aluminum thiophosphate (space group P-42c), +1.6% (001) biaxial strain by PBE+D3(BJ) -> lattice constant a 5.775 Å, density 2.189 g/cm³, mean distance to the nearest neighbour 2.105 Å, shortest distance from P to its first shell of neighbours 2.072 Å, longest distance from P to its first shell of neighbours 2.072 Å
Pb2TiTaO6 (space group P4/mmm), -0.8% uniaxial strain along [110] by PBE -> lattice constant a 4.027 Å, lattice constant c 8.101 Å, density 9.346 g/cm³, mean distance to the nearest neighbour 2.156 Å, shortest distance from Ti to its first shell of neighbours 2.013 Å, longest distance from Ti to its first shell of neighbours 2.036 Å